Computed values

tetragonal LaAgZnF6 in P42nm
functional: r2SCAN
dNN(Zn–F): 2.01 Å
dNN(La–F): 2.33 Å
dNN(Ag–F): 2.39 Å